Simulation summary

ωB97M-V without VV10//ωB97X-D3(BJ) predicts that gaseous MoCp (name: (cyclopentadienyl)molybdenum) has a dipole moment of 1.68 D.